ZrIn2Al (space group I4/mmm) | TPSS | E_f: -0.31 eV atom⁻¹
thallium tin lead selenide Tl₂SnPbSe₃ (space group No. 8) | PBEsol | E_f: -0.40 eV atom⁻¹
calcium palladium germanide CaPd₂Ge₂ (space group No. 139) | HSE06 | E_f: -0.80 eV atom⁻¹
tungsten molybdenum germanide WMoGe₄ (space group No. 65) | OFR2 | E_f: -0.02 eV atom⁻¹